Cu2AuI3 in P3m1, +2.4% [11-20] uniaxial strain, lateral dimensions fixed by PBE+D3(BJ) → calculated min. direct gap 0.548 eV
ordered Ge1.5Si1.5N4 in Pm, ε_biax = -1.5% in the (001) plane by GGA-PBEsol → calculated min. direct gap 3.426 eV
CdTeMoO6 in P-42_1m, (001) in-plane biaxial strain of +2.4%, no out-of-plane cell relaxation by HSE06@PBE → calculated min. direct gap 4.798 eV; vs measured: unstrained CdTeMoO6 (tetragonal, P-421m): band gap 3.59 eV
CdCaF4 in R-3m, ε_biax = +0.75% in the (10-10) plane by HSE06@PBE → calculated min. direct gap 6.553 eV
AlGa5As6 in Cm by r²SCAN → calculated min. direct gap 1.068 eV
CuAu-ordered Ga0.5Al0.5As in P-4m2, (001) in-plane biaxial strain of +2%, no out-of-plane cell relaxation by DFT-LDA → calculated min. direct gap 0.762 eV
ordered InAl0.5Ga0.5O3 in R3, ε_biax = -1% in the (0001) plane by HSE06@PBE → calculated min. direct gap 3.891 eV
ordered W0.5Mo0.5S0.75Te1.25 in Pm, -0.75% [100] uniaxial strain by HSE06@PBE → calculated min. direct gap 1.373 eV